Computed values

Compound & Space group & Functional & Result & experimental value \\
\hline
BaGe(SO₄)₂ & R3̄m & HSE06 & calculated least direct gap 5.42 eV; calculated band gap with spin-orbit coupling 5.21 eV & - \\
Li3GdAt6 & C2 & HSE06 & calculated least direct gap 3.39 eV; calculated band gap with spin-orbit coupling 2.33 eV & - \\
Li₃CuI₄ & I4̄2m & HSE06 & calculated least direct gap 4.41 eV; calculated band gap with spin-orbit coupling 4.17 eV; calculated least direct gap with spin-orbit coupling 4.17 eV & - \\
Cu2InGaS4 & I-42m & HSE06 & calculated least direct gap 1.43 eV; calculated band gap with spin-orbit coupling 1.41 eV & - \\
C₃₀H₂₂N₈O₂ & P1̄ & HSE06 & calculated least direct gap 2.56 eV; calculated band gap with spin-orbit coupling 2.52 eV & - \\
CsAg₂YCl₆ & R3 & r²SCAN+rVV10 & calculated least direct gap 2.96 eV & - \\
CsRbMnF5 & Pmmm & HSE06 & calculated least direct gap 4.13 eV & - \\
In₇Br₉ & Pa3̄ & HSE06 & calculated least direct gap 2.03 eV; calculated band gap with spin-orbit coupling 2.01 eV & - \\
AgBi4F13 & I-4 & GW (G0W0@r²SCAN) & calculated least direct gap 7.06 eV; quasiparticle weight at valence top 0.79; quasiparticle weight at conduction bottom 0.84; calculated band gap with spin-orbit coupling 6.14 eV; calculated least direct gap with spin-orbit coupling 6.20 eV & - \\
CaFeO₂ & P4̄2₁m & HSE06 & calculated least direct gap 2.89 eV & - \\
CuNpSe₂ & P2₁/c & HSE06 & calculated least direct gap 1.28 eV & - \\
MgSO4 & I41/amd & HSE06 & calculated least direct gap 7.94 eV; calculated band gap with spin-orbit coupling 7.94 eV & - \\
RbCl₃ & Pnma & r²SCAN+rVV10 & calculated least direct gap 2.98 eV & - \\
Cu2Co3Mn3O16 & Cm & HSE06 & calculated least direct gap 1.45 eV & - \\
corderoite (Hg₃S₂Cl₂) & - & HSE06 & calculated least direct gap 3.15 eV; calculated band gap with spin-orbit coupling 3.12 eV; calculated least direct gap with spin-orbit coupling 3.13 eV & optical gap 3.2 eV, band gap 2.56 eV (indirect) \\
InAl₃Sb₄ & P4̄3m & HSE06 & calculated least direct gap 1.51 eV; calculated band gap with spin-orbit coupling 1.27 eV; calculated least direct gap with spin-orbit coupling 1.27 eV & - \\
SrTiV₂O₈ & C2/m & HSE06 & calculated least direct gap 3.90 eV; calculated band gap with spin-orbit coupling 3.82 eV & - \\
Li4BeCl6 & Cc & r2SCAN & calculated least direct gap 6.65 eV & - \\
Li₇PaO₆ & P1 & HSE06 & calculated least direct gap 5.57 eV; calculated band gap with spin-orbit coupling 5.34 eV; calculated least direct gap with spin-orbit coupling 5.38 eV & - \\
HfZrNi₂Sn₂ & Pm & HSE06 & calculated least direct gap 0.52 eV; calculated band gap with spin-orbit coupling 0.49 eV; calculated least direct gap with spin-orbit coupling 0.49 eV & - \\
PbSnO₄ & Cmmm & HSE06 & calculated least direct gap 1.24 eV; calculated band gap with spin-orbit coupling 1.21 eV; calculated least direct gap with spin-orbit coupling 1.27 eV & - \\
Pb₃O₂Br₂ & Pnma & HSE06 & calculated least direct gap 3.24 eV; calculated band gap with spin-orbit coupling 2.96 eV; calculated least direct gap with spin-orbit coupling 3.03 eV & - \\
CsAgYCl₆ & C2 & HSE06 & calculated least direct gap 1.73 eV & - \\
Cs₃La₃ZrSe₈ & R3̄m & HSE06 & calculated least direct gap 2.41 eV; calculated band gap with spin-orbit coupling 2.26 eV; calculated least direct gap with spin-orbit coupling 2.26 eV & - \\